DFT results

bare amorphous Al2O3, one impact of a neutral 15 eV Ar atom, incident along the normal, on a line that passes 0.79 Å from O 0.6 Å below the top and 0.88 Å from Al 1.2 Å below the top, slab at 0 K by r²SCAN molecular dynamics (remark: the total energy wasn't well conserved; one trajectory, not a mean; a learned potential made the glass) → largest kinetic energy acquired by a recoiling Al atom of the target 2.63 eV, largest kinetic energy acquired by a recoiling O atom of the target 3.01 eV